Q: What does BEEF-vdW, on RPBE's structures give for the (100) face of GaAlO3 (P21/m, #11)?
A: The F adsorption energy (BEEF-vdW) is 2.20 eV.